We ran DFT (r2SCAN) on neutral Mn_Co (site 1 of 4) in tetragonal V2MnCo9 [P4/mmm] (48-atom supercell, elemental reference states) (remark: doubtful) and found that its formation energy E_f is 0.00 eV.
We ran DFT (PBEsol) on neutral He_i in trigonal Pd2SnSe3 [P-3] (36-atom supercell, elemental reference states) and found that its formation energy E_f is 0.95 eV.
We ran SCAN+rVV10 on neutral Ca_i in orthorhombic Ca2TiO4 [Fddd] (28-atom supercell, elemental reference states) (remark: doubtful: it includes the strain energy of another functional's geometry) and found that its formation energy E_f is 2.90 eV.
When neutral V_Cs (site 2 of 2) in orthorhombic ordered Cs0.75K0.25Cl [Cmmm] (32-atom supercell, elemental reference states) is calculated with DFT-LDA, the formation energy E_f is 5.93 eV.